According to optB88-vdW//rev-vdW-DF2, the reaction AlH3Cl* + RuCl3* → RuHCl3* + AlH2Cl* on Ru(0001) (remark: this method puts whole depositions too far uphill) has an energy change of the surface reaction, each species adsorbed on its own of -0.19 eV. According to optB88-vdW//r2SCAN+rVV10, the reaction SiMe(NMe2)3 → C7H20N3Si* + H* (by C-H scission, with the H going to the surface's N; SiMe(NMe2)3 = tris(dimethylamino)(methyl)silane) on bare TiN(100) surface (supercell area of 1.16 nm²) (remark: not checked against measurements) has a reaction energy to the adsorbed products, relative to the separated reactants of -0.27 eV. According to rev-vdW-DF2//r2SCAN+rVV10, the reaction [C2H3O2]* + Mo(MeCp)(CO)2(NO) → [C2H3O2]Mo(MeCp)(CO)(NO)* + CO (Mo(MeCp)(CO)2(NO) = dicarbonyl(methylcyclopentadienyl)(nitrosyl)molybdenum) at a full inhibitor layer of acetic acid (bound by AcOH → C2H3O2* + ½ H2; 7.4 per nm²) on bare W(110) (1.48 nm² cell) (remark: not checked against measurements) has a reaction energy to the adsorbed products, relative to the separated reactants of 0.95 eV and a reaction energy to the fully separated products, referenced to the separated reactants of 0.96 eV. According to RPBE//rev-vdW-DF2, NH* → H* + N* on C-precovered Rh(111) (4.0 C/nm²) (A = 1.01 nm²) (remark: not checked against measurements; the layer rearranges into a higher form than its reference, and a lower one may exist) has an energy change of the surface reaction, each species adsorbed on its own of 0.36 eV. At the r2SCAN+rVV10 level, the reaction PhSH → SPh* + H* (by S-H scission; PhSH = benzenethiol) on amorphous Al$_{2}$O$_{3}$ with 7.2 OH/nm² (supercell area of 1.11 nm²) (remark: not checked against measurements; one patch of a glass that a learned potential made; the slab has a lower form) shows a reaction energy to the adsorbed products, relative to the separated reactants of -0.91 eV. At the ωB97M-V//r2SCAN+rVV10 level, the reaction HfCp2Cl2 → Hf(C5H5)2Cl* + Cl* (HfCp2Cl2 = dichlorobis(cyclopentadienyl)hafnium) on amorphous Ta$_{2}$O$_{5}$ with 4.7 OH/nm² (supercell area of 1.27 nm²) (remark: not checked against measurements; one patch of a glass that a learned potential made; the slab has a lower form) shows a reaction energy to the adsorbed products, relative to the separated reactants of -1.48 eV. At the HSE06-D3(BJ)//r2SCAN+rVV10 level, the etch step (*Ge)2SiF2 + H(g) → (*Ge)SiHF2 + *Ge• (H• breaking the Si-Ge back bond, from the Si side; once the site has reacted with 1 F2) on 2×1-reconstructed Si$_{0.5}$Ge$_{0.5}$(100) surface, one F per dimer atom (four-coordinate silicon site, initial bond distances 1.58 and 1.59 Å to fluorine, 2.37 and 2.37 Å to germanium, 1.22 nm² cell) (remark: not checked against measurements; its electronic state is in doubt; one random arrangement of the alloy) shows a product energy with respect to the separated reactants of -1.37 eV and an E$_{rxn}$ at the lowest-energy site found, separated reactants → product of -1.44 eV. According to HSE06-D3(BJ)//r2SCAN+rVV10, the reaction [C6H6N]* + Hf(MeCp)2Me(OMe) → Me* + [C6H6N]Hf(MeCp)2(OMe) (Hf(MeCp)2Me(OMe) = methoxo(methyl)bis(methylcyclopentadienyl)hafnium) at a full inhibitor layer of aniline (bound by aniline + OH* → C6H6N* + H2O; 4.2 per nm²) on amorphous HfO2 with 6.7 OH per nm² (1.19 nm² cell) (remark: not checked against measurements; one patch of a glass that a learned potential made) has a reaction energy to the adsorbed products, relative to the separated reactants of -0.61 eV and a reaction energy to the fully separated products, referenced to the separated reactants of 0.46 eV. At the r2SCAN+rVV10 level, the etch step (*Si)SiCl3 → *SiCl + SiCl2(g) (SiCl2 leaving; once the site has reacted with 2 HCl) on Si(100) 2×1 with both atoms of every dimer bearing one Cl (cell area 1.18 nm²) (remark: not checked against measurements; includes the strain of a crowded layer) shows a ΔE$_{r}$ for forming the adsorbed products, before they desorb of 1.01 eV. According to RPBE//rev-vdW-DF2, the reaction SiClCH3* → CH3* + SiCl* on Si-terminated ZrSi2(021) (axes c < a < b) (remark: not checked against measurements) has an energy change of the surface reaction, each species adsorbed on its own of -0.49 eV. According to RPBE//rev-vdW-DF2, the reaction iPr-amd* + HI* → HiPr-amd* + I* on Cu(111) (HiPr-amd: N,N'-diisopropylacetamidine, iPr-amd: N,N'-diisopropylacetamidinate) (remark: not checked against measurements) has an energy change of the surface reaction, each species adsorbed on its own of -1.98 eV. According to optB88-vdW//rev-vdW-DF2, the reaction Al(N(CH3)2)3* + Ni(tmeda)Cl2* → Al(N(CH3)2)3Cl* + Ni(tmeda)Cl* on Al/Ni-terminated NiAl(110) (tmeda: tetramethylethylenediamine) (remark: this method puts whole depositions too far uphill) has an energy change of the surface reaction, each species adsorbed on its own of -0.84 eV. According to HSE06-D3(BJ)//r2SCAN+rVV10, the etch step (*Ge)GeBr3 → *GeBr + GeBr2(g) (GeBr2 leaving; once the site has reacted with 2 Br2) on Ge(100)-2×1 with the dangling bond of every dimer atom saturated by one Br (in-plane cell area of 1.28 nm²) (remark: not checked against measurements; includes the strain of a crowded layer; may include the relief of strain in an etched pit; other bonds change too) has a reaction energy (to the adsorbed products, before desorption) of -0.48 eV. At the rev-vdW-DF2 level, the reaction SiF2* → SiF* + F* on Co/Si-terminated CoSi(100) (remark: not checked against measurements) shows an energy change of the surface reaction, each species adsorbed on its own of 0.56 eV. According to r2SCAN+rVV10//rev-vdW-DF2, CH$_{3}$C* → CH$_{3}$* + C* on Al-terminated Al$_{3}$Ti(110) (remark: not checked against measurements) has an energy change of the surface reaction, each species adsorbed on its own of 0.74 eV. At the HSE06-D3(BJ)//r2SCAN+rVV10 level, the reaction O-H* + Mo(PhEt)2 → O-Mo(PhEt)(PhEt·H)* (Mo(PhEt)2 = bis(ethylbenzene)molybdenum) on hydroxylated ($\bar{1}$11) surface of monoclinic ZrO$_{2}$, with 4.5 bridging OH groups per nm² (supercell area of 1.33 nm²) (remark: not checked against measurements) shows a reaction energy to the adsorbed products, relative to the separated reactants of -0.61 eV. At the optB88-vdW//rev-vdW-DF2 level, the reaction SiH2CH3* → CH3* + SiH2* on Co/Si-terminated CoSi2(110) (remark: not checked against measurements) shows an energy change of the surface reaction, each species adsorbed on its own of 0.39 eV. At the rev-vdW-DF2 level, the loss of one H atom from adsorbed CCCHCHCC to the Mo(321) surface, leaving CCCHCCC* and H* (remark: not checked against measurements) shows an energy change of the surface reaction, each species adsorbed on its own of 0.08 eV. At the RPBE//rev-vdW-DF2 level, Cl atom transfer from adsorbed WO$_{2}$Cl to the Si-terminated (112) surface of tetragonal WSi$_{2}$, leaving WO$_{2}$* (remark: this method puts whole depositions too far uphill; the surface itself rearranges) shows an energy change of the surface reaction, each species adsorbed on its own of -0.17 eV. At the r2SCAN+rVV10 level, the reaction O-H* + Mo(NtBu)2(NMe2)2 → O-Mo(NtBu)(NHtBu)(NMe2)2* (Mo(NtBu)2(NMe2)2 = bis(tert-butylimido)bis(dimethylamido)molybdenum) on OH-terminated a-MoO$_{3}$ (4.1 OH/nm²) as a model for molybdenum native oxide (supercell area of 1.46 nm²) (remark: not checked against measurements; one patch of a glass that a learned potential made) shows a reaction energy to the adsorbed products, relative to the separated reactants of -2.24 eV. According to rev-vdW-DF2, the reaction Sc(acac)* → Sc* + acac* on Sc/Si-terminated ScSi(010) (axes c < a < b) (acac: acetylacetonate) (remark: this method puts whole depositions too far uphill; the program warned about an electronic state) has an energy change of the surface reaction, each species adsorbed on its own of 2.23 eV. At the rev-vdW-DF2 on r2SCAN+rVV10 geometries level, the reaction Si-O + NH3 → Si-NH2 + H-O of one molecule with one Si-O bond in amorphous MgSiO3 (at one 1.63 Å bond picked as typical, with the attacked Si bonded to 4 O, and the leaving O to 2 Si at an angle of 125° to the bond) (remark: the same calculation in r2SCAN+rVV10 missed its lab check on reaction energies; a learned potential made the glass; other bonds change too; the search is unsure in glasses with a metal) shows a ΔE$_{r}$ with respect to the isolated gas molecule and the empty glass host (exothermic if < 0) of 1.73 eV. At the rev-vdW-DF2//r2SCAN+rVV10 level, the etch step *CoI + *I → CoI2(g) (the Co is an adatom, and takes I from the terrace) on Co(0001) with 4.8 I per nm² on its terrace (0.84 nm² cell) (remark: not checked against measurements; another form of the site takes a further ligand with no barrier; other bonds change too; the open-shell product is less sure) shows a reaction energy including product desorption of 2.89 eV. According to r2SCAN on r2SCAN+rVV10 geometries, the reaction Y-O + H2O → Y-OH + H-O of one molecule with one Y-O bond in glassy Y$_{2}$Si$_{2}$O$_{7}$ (at one representative 2.31 Å Y–O bond, attacked Y coordinated by 7 O, leaving O by 1 Si and 2 Y at 87° and 127° to that bond) (remark: the same calculation in r2SCAN+rVV10 missed its lab check on reaction energies; a learned potential made the glass; other bonds change too; the search is unsure in glasses with a metal; the attacked bond doesn't fully break) has a ΔE$_{r}$ with respect to the isolated gas molecule and the empty glass host (exothermic if < 0) of 0.25 eV. According to rev-vdW-DF2, the reaction TiCpCl3* → TiCpCl2* + Cl* on Si-terminated TiSi(210) (axes b < c < a) (remark: this method puts whole depositions too far uphill) has an energy change of the surface reaction, each species adsorbed on its own of -0.51 eV. At the rev-vdW-DF2//r2SCAN+rVV10 level, the reaction Cl* + H* → HCl(g) (recombinative desorption) at neighbouring atoms of two dimers in one row (Si-Cl and Si-H) on otherwise clean Si$_{0.25}$Ge$_{0.75}$(001)-2x1 (surface supercell of 2.51 nm²) (remark: not checked against measurements; one random arrangement of the alloy) shows a ΔE$_{rxn}$ (separated products) of 2.41 eV, a reaction energy, final state = products on the surface before desorption of 2.12 eV and a desorption energy of the gaseous product of 0.29 eV. According to optB88-vdW//rev-vdW-DF2, the reaction Mo((CH3)3CN)(NH3)* → Mo((CH3)3CNH)(NH2)* on Mo/N-terminated β-Mo2N(001) (remark: this method puts whole depositions too far uphill; the program warned about an electronic state) has an energy change of the surface reaction, each species adsorbed on its own of -0.99 eV. According to r2SCAN+rVV10, the reaction Si-CH3 + HF → Si-F + CH4 of one molecule with one Si-CH3 bond in a-SiC:H with 42 at.% H (modeled as Si$_{40}$C$_{44}$H$_{60}$) (at a representative 1.88 Å Si–C bond, with the attacked Si coordinated by 4 C, and the leaving C by 3 H and 1 Si at 106°, 108° and 120° to that bond) (remark: this method missed its lab check on reaction energies; the glass is a bond-switching model) has a reaction energy (relative to the gas-phase molecule and pristine glass, by-product in the gas phase, negative if exothermic) of -1.72 eV. According to RPBE//rev-vdW-DF2, the reaction Al(acac)I* → AlI* + acac* on Al/Co-terminated CoAl(110) (acac: acetylacetonate) (remark: this method puts whole depositions too far uphill; a pose with a barely broken bond is lower) has an energy change of the surface reaction, each species adsorbed on its own of 1.27 eV. According to PBE0-D3(BJ) on r2SCAN+rVV10 geometries, the reaction Ge-O + H2O → Ge-OH + H-O of one molecule with one Ge-O bond in glassy GeO$_{2}$ (one bond chosen as representative, 1.76 Å long, coordination 4 O at the attacked Ge and 2 Ge at the leaving O, angle at that O 126°) (remark: the same calculation in r2SCAN+rVV10 missed its lab check on reaction energies; a learned potential made the glass; other bonds change too) has a ΔE$_{r}$ with respect to the isolated gas molecule and the empty glass host (exothermic if < 0) of 0.11 eV. At the RPBE//rev-vdW-DF2 level, MoH* → Mo* + H* on Si-terminated Mo$_{5}$Si$_{3}$(110) (remark: this method puts whole depositions too far uphill) shows an energy change of the surface reaction, each species adsorbed on its own of 0.04 eV. At the HSE06-D3(BJ)//r2SCAN+rVV10 level, the reaction O-H* + O-SiHCl2* → (O)2SiHCl* + HCl (later ligand exchange; following O-H* + SiHCl3 → O-SiHCl2* + HCl; the grafted Si is bonded to one O of the surface) on amorphous SiO2 with 4.1 OH per nm² (1.45 nm² cell) (remark: not checked against measurements; one patch of a glass that a learned potential made) shows a ΔE$_{rxn}$ (separated products) of 0.38 eV, a reaction energy, final state = products on the surface before desorption of 0.01 eV and a desorption energy of the gaseous product of 0.37 eV.